ionizing electron–Ru(CO)2 collision producing Ru(CO) + CO⁺ + 2e in the gas phase / CCSD(T)//ωB97X-D3(BJ) (remark: not checked against measurements) / thermochemical threshold at 0 K 15.90 eV
the gas-phase dissociative electron attachment e⁻ + SnH2(CF3) → SnH2 + CF3⁻ / B2GP-PLYP-D3(BJ)//ωB97X-D3(BJ) (remark: not checked against measurements) / thermochemical threshold at 0 K -0.06 eV
reaction ReO3Br(g) + e⁻ → ReO2Br(g) + O⁻(g) / PBE0-D3(BJ)//ωB97X-D3(BJ) (remark: not checked against measurements) / thermochemical threshold at 0 K 4.60 eV
gas-phase dissociative electron attachment e⁻ + Hf(MeCp)2 → Hf(MeCp) + MeCp⁻ / ωB97M-V//ωB97X-D3(BJ) (remark: not checked against measurements; a ground state's spin is unsure) / thermochemical threshold at 0 K 2.85 eV
the gas-phase ion-pair formation e⁻ + SiMe2(NH2)2 → SiMe(NH2)2⁺ + CH3⁻ + e⁻ / CCSD(T)//ωB97X-D3(BJ) (remark: not checked against measurements) / thermochemical threshold at 0 K 9.34 eV
reaction YCl3(C2H4)(g) + e⁻ → YCl2(C2H4)(g) + Cl⁻(g) / r²SCAN-D4//ωB97X-D3(BJ) (remark: not checked against measurements) / thermochemical threshold at 0 K 1.10 eV
the gas-phase dissociative electron attachment e⁻ + CrO(OH) → Cr(OH)⁻ + O / CCSD(T)//ωB97X-D3(BJ) (remark: not checked against measurements; some of this molecule's thresholds have a large triples correction) / thermochemical threshold at 0 K 4.84 eV
gas-phase dissociative ionization e⁻ + TiCp2Cl2 → TiCp2Cl⁺ + Cl + 2 e⁻ / B2GP-PLYP-D3(BJ)//ωB97X-D3(BJ) (remark: not checked against measurements) / thermochemical threshold at 0 K 9.94 eV
the gas-phase dissociative ionization e⁻ + AlHF2 → AlF2⁺ + H + 2 e⁻ / CCSD(T)//ωB97X-D3(BJ) (remark: not checked against measurements) / thermochemical threshold at 0 K 12.30 eV
the gas-phase dissociative ionization e⁻ + AlH(iBu) → Al(iBu)⁺ + H + 2 e⁻ / CCSD(T)//ωB97X-D3(BJ) (remark: not checked against measurements) / thermochemical threshold at 0 K 9.31 eV
gas-phase dissociative ionization e⁻ + InMe2(acac) → InMe2⁺ + acac + 2 e⁻, acac: acetylacetonato / PBE0-D3(BJ)//ωB97X-D3(BJ) (remark: not checked against measurements) / thermochemical threshold at 0 K 9.79 eV
the gas-phase ion-pair formation e⁻ + tBuI → CH3CICH3⁺ + CH3⁻ + e⁻, parent molecule: tert-butyl iodide / CCSD(T)//ωB97X-D3(BJ) (remark: not checked against measurements) / thermochemical threshold at 0 K 10.81 eV
process SnH(g) + e⁻ → Sn⁺(g) + H(g) + 2e⁻ / B2GP-PLYP-D3(BJ)//ωB97X-D3(BJ) (remark: not checked against measurements) / thermochemical threshold at 0 K 9.51 eV
electron-induced ion-pair dissociation of gaseous Mo(CO)4(OH2) into CO⁺ and Mo(CO)3(OH2)⁻ / PBE0-D3(BJ)//ωB97X-D3(BJ) (remark: not checked against measurements) / thermochemical threshold at 0 K 14.65 eV
gas-phase ion-pair formation e⁻ + Hf(MeCp)Me → Hf(MeCp)⁺ + CH3⁻ + e⁻ / ωB97M-V//ωB97X-D3(BJ) (remark: not checked against measurements; spin-contaminated; a ground state's spin is unsure) / thermochemical threshold at 0 K 8.95 eV
the gas-phase dissociative electron attachment e⁻ + InMe2Cl → InMeCl + CH3⁻ / r²SCAN-D4//ωB97X-D3(BJ) (remark: not checked against measurements) / thermochemical threshold at 0 K 2.51 eV
electron-impact cracking of TaCl4 gas to TaCl3⁺ + Cl + 2e⁻ / PBE0-D3(BJ)//ωB97X-D3(BJ) (remark: not checked against measurements) / thermochemical threshold at 0 K 11.92 eV
the gas-phase dissociative ionization e⁻ + TeMe(SiH3) → Te(SiH3)⁺ + CH3 + 2 e⁻ / PBE0-D3(BJ)//ωB97X-D3(BJ) (remark: not checked against measurements) / thermochemical threshold at 0 K 10.71 eV
reaction AsHF(g) + e⁻ → AsH⁻(g) + F(g) / CCSD(T)//ωB97X-D3(BJ) (remark: not checked against measurements) / thermochemical threshold at 0 K 3.16 eV
gas-phase dissociative electron attachment e⁻ + PhPO3H2 → C6H6O3P⁻ (SMILES [O]P(=O)(O)c1ccccc1) + H, parent molecule: phenylphosphonic acid / PBE0-D3(BJ)//ωB97X-D3(BJ) (remark: not checked against measurements) / thermochemical threshold at 0 K 0.61 eV
gas-phase electron-impact dissociative ionization CHF2CF2CH2F + e⁻ → F⁺ + CHF2CFCH2F + 2e⁻, parent molecule: 1,1,2,2,3-pentafluoropropane / PBE0-D3(BJ)//ωB97X-D3(BJ) / thermochemical threshold at 0 K 22.27 eV
gas-phase dissociative ionization e⁻ + IrCp(CO)(NH3) → IrCp(NH3)⁺ + CO + 2 e⁻ / PBE0-D3(BJ)//ωB97X-D3(BJ) (remark: not checked against measurements) / thermochemical threshold at 0 K 8.67 eV
O⁻ formation from gaseous GeOBr2 by electron-induced ion-pair dissociation, leaving GeBr2⁺ / CCSD(T)//ωB97X-D3(BJ) (remark: not checked against measurements) / thermochemical threshold at 0 K 11.78 eV
gas-phase dissociative ionization e⁻ + SnMeF2 → SnMeF + F⁺ + 2 e⁻ / r²SCAN-D4//ωB97X-D3(BJ) (remark: not checked against measurements) / thermochemical threshold at 0 K 21.30 eV
gas-phase ion-pair formation e⁻ + InMe(vinyl) → In(vinyl)⁺ + CH3⁻ + e⁻ / PBE0-D3(BJ)//ωB97X-D3(BJ) (remark: not checked against measurements) / thermochemical threshold at 0 K 8.54 eV
the gas-phase dissociative electron attachment e⁻ + WOBr → WO⁻ + Br / r²SCAN-D4//ωB97X-D3(BJ) (remark: not checked against measurements) / thermochemical threshold at 0 K 3.19 eV
gas-phase DEA channel Rh(PF3)3 + e⁻ → Rh(PF3)2 + PF3⁻ / ωB97M-V//ωB97X-D3(BJ) (remark: not checked against measurements) / thermochemical threshold at 0 K 1.64 eV
the gas-phase dissociative electron attachment e⁻ + Ru(PMe3) → Ru⁻ + PMe3 / ωB97M-V//ωB97X-D3(BJ) (remark: not checked against measurements; an atom's spin-orbit lowering may be too small) / thermochemical threshold at 0 K 0.67 eV
the gas-phase ion-pair formation e⁻ + HfCl3(OtBu) → HfCl2(OtBu)⁺ + Cl⁻ + e⁻ / ωB97M-V//ωB97X-D3(BJ) (remark: not checked against measurements) / thermochemical threshold at 0 K 8.66 eV
the gas-phase ion-pair formation e⁻ + AsH2(SiH3) → AsH2⁻ + SiH3⁺ + e⁻ / B2GP-PLYP-D3(BJ)//ωB97X-D3(BJ) (remark: not checked against measurements) / thermochemical threshold at 0 K 9.62 eV
the gas-phase dissociative electron attachment e⁻ + CrO2Br2 → CrOBr2 + O⁻ / PBE0-D3(BJ)//ωB97X-D3(BJ) (remark: not checked against measurements; the double hybrid and the other functionals disagree) / thermochemical threshold at 0 K 2.23 eV
reaction SiHFBr2(g) + e⁻ → SiFBr2(g) + H⁻(g) / PBE0-D3(BJ)//ωB97X-D3(BJ) (remark: not checked against measurements) / thermochemical threshold at 0 K 3.09 eV